Sb2Po2S in R-3m was studied in r2SCAN+rVV10, where its exfoliation energy equals 23.2 meV/Å², its exfoliation energy equals 72 meV/atom and its layer ionisation energy equals 4.67 eV.

Within r2SCAN+rVV10, C₁₄H₁₁CsO₄ in C2/c, monoclinic is found to have an exfoliation energy of 12.9 meV/Å², an exfoliation energy of 10 meV/atom, a layer ionisation energy of 5.64 eV, a layer electron affinity of 1.64 eV and a layer thickness between outermost nuclei of 13.91 Å.

Within r2SCAN+rVV10, TiNb₂Te₆ in C2/m, monoclinic is found to have an exfoliation energy of 23.4 meV/Å², an exfoliation energy of 94 meV/atom, a layer states at Fermi level of 0.32 per eV per atom, a layer work function of 4.89 eV and a layer net moment of 1.64 μB per formula unit.

TaMo₂Te₆ in C2/m, monoclinic was studied in r2SCAN+rVV10, where its exfoliation energy equals 20.4 meV/Å², its exfoliation energy equals 75 meV/atom, its layer work function equals 4.55 eV, its layer thickness between outermost nuclei equals 4.04 Å and its layer spacing in the crystal equals 7.23 Å.

niobium disulfide in P3̄m1, trigonal was studied in r2SCAN+rVV10, where its exfoliation energy equals 24.0 meV/Å², its exfoliation energy equals 79 meV/atom, its layer states at Fermi level equals 0.63 per eV per atom, its layer work function equals 5.45 eV and its layer thickness between outermost nuclei equals 3.06 Å.

Within r2SCAN+rVV10, Ba(NH₃)₂(BH₄)₂ in Pnc2, orthorhombic is found to have an exfoliation energy of 16.0 meV/Å², an exfoliation energy of 23 meV/atom, a layer ionisation energy of 6.90 eV and a layer electron affinity of 0.84 eV.

Within r2SCAN+rVV10, cadmium telluromolybdate in P4̄2₁m, tetragonal is found to have an exfoliation energy of 34.6 meV/Å², an exfoliation energy of 53 meV/atom and a layer ionisation energy of 8.29 eV.

gallium telluride in P6₃/mmc, hexagonal was studied in r2SCAN+rVV10, where its exfoliation energy equals 14.5 meV/Å², its exfoliation energy equals 52 meV/atom and its layer ionisation energy equals 5.53 eV.